Computed values

compound & space group & system & method & remark & ΔH$_{f}$ [eV per atom] & experiment \\
\hline
3R-niobium disulfide & R3m, no. 160 & - & rVV10 & - & -1.17 & NbS2 (phase not stated): formation enthalpy -356 kJ/mol (298.15 K) \\
RuBC & P21/m & 2 + 2 superlattice & MACE-MPA-0 (machine-learned potential) & - & 0.28 & - \\
ZnCdTi2O6 & R3 & 2/2 superlattice & DFT (PBEsol) & - & -2.34 & - \\
HfZrGe2 & P21/m & 4 + 4 superlattice & r2SCAN meta-GGA & - & -0.78 & - \\
PdRhAl$_{4}$ & P4/nmm, no. 129 & 2/2 superlattice & DFT (PBEsol) & - & -0.62 & - \\
barium titanium sulfide & Pm$\bar{3}$m, no. 221 & - & PET-MAD-S 1.6 (machine-learned potential) & - & -1.96 & - \\
Be$_{8}$CoIrAl$_{2}$ & P$\bar{4}$m2, no. 115 & 1/1 superlattice & HSE06 hybrid DFT & - & -0.46 & - \\
Fe$_{2}$Pt$_{3}$Ni & P4/mmm, no. 123 & - & DFT (PBEsol) & - & -0.17 & - \\
NbAu$_{4}$Ag & P4/mmm, no. 123 & - & TPSS & doubtful: it includes the strain energy of another functional's geometry & -0.09 & - \\
Ta$_{6}$AgAu & P4/mmm, no. 123 & 1/1 superlattice & DFT-LDA & - & 0.05 & - \\
AlYAg$_{2}$ & Fm$\bar{3}$m, no. 225 & - & rSCAN & doubtful: it includes the strain energy of another functional's geometry & -0.35 & - \\
BaCaMg$_{4}$Sb$_{4}$ & Cmme, no. 67 & 2/2 superlattice & r2SCAN meta-GGA & - & -0.79 & - \\
Mo6MgCd & Pm-3 & 1 + 1 superlattice & r2SCAN meta-GGA & - & 0.30 & - \\
magnesium sesquicarbide & C2/m, no. 12 & - & DFT (PBEsol) & - & 0.20 & Mg2C3 (Pnnm): formation enthalpy 79.5 kJ/mol (298 K) \\
TaNbN$_{2}$ & Pbcm, no. 57 & 2/2 superlattice & RPA@r2SCAN & - & -1.20 & - \\
nickel(II) telluride & - & 2D sheet & SevenNet-0 (machine-learned potential) & doubtful: it includes the strain energy of another functional's geometry & -0.17 & - \\
chalcopyrite ZnSiP2 & I-42d & - & r2SCAN meta-GGA & - & -0.40 & formation enthalpy -123.9 kJ/mol \\
Ta2WAl & P4/mmm & - & PET-OMat-S (machine-learned potential) & - & -0.12 & - \\
aluminum selenide & Imm2, no. 44 & - & HSE06 hybrid DFT & - & -0.98 & Al2Se3 (phase not stated): formation enthalpy -135 kcal/mol (298 K) \\
B19 TiPd & Pmma & - & DFT (PBEsol) & - & -0.57 & - \\
Ba$_{2}$MgCu$_{3}$Sb$_{2}$P$_{2}$ & Pm, no. 6 & 2/2 superlattice & PET-OMAD-S (machine-learned potential) & - & -0.57 & - \\
Ti$_{2}$AgAu & Pmm2, no. 25 & 3/3 superlattice & DFT-LDA & doubtful: it includes the strain energy of another functional's geometry & -0.15 & - \\
RhSbS & P213 & - & vdW-DF2 & doubtful: it includes the strain energy of another functional's geometry & -0.40 & - \\
YCo$_{3}$Ni$_{2}$ & P6/mmm, no. 191 & - & PET-OMat-S (machine-learned potential) & - & -0.19 & - \\